TASK run on C16H30Si2 in P-1, at 2 GPa (remark: doubtful) finished: effective mass of electrons = 5.95 m0
SCAN+rVV10 run on C7H7BrN2S in P-1, at a pressure of 2 GPa finished: effective mass of electrons = 2.42 m0
r2SCAN meta-GGA run on Cd2GeSiN4 in I-42m, under biaxial strain of +3% in the (001) plane finished: effective mass of electrons = 0.15 m0
DFT-LDA run on RbLiCdSe2 in I-4m2 finished: effective mass of electrons = 0.16 m0
vdW-DF2 run on NbKRb2O4 in I-42m finished: effective mass of electrons = 0.61 m0
HSE06 hybrid DFT run on GaSiP in R3m finished: effective mass of electrons = 0.32 m0
r2SCAN meta-GGA run on LiCaSeF in P4/nmm finished: effective mass of electrons = 0.45 m0
r2SCAN meta-GGA run on ScIn3O6 in R-3, cell parameters taken from Y3ScO6 finished: effective mass of electrons = 0.24 m0